Computed values

a free-standing (001) film of 8 cation layers cut from tetragonal (P42/nmc) ZrO2, indexed on a 3.6 × 3.6 × 5.2 Å cell, in-plane lattice relaxed, with areas as cut, bare / HSE06 on r2SCAN+rVV10 geometries (remark: not checked against measurements) / energy of the parent bulk crystal relative to the bulk monoclinic (P21/c) phase: 95.3 meV per cation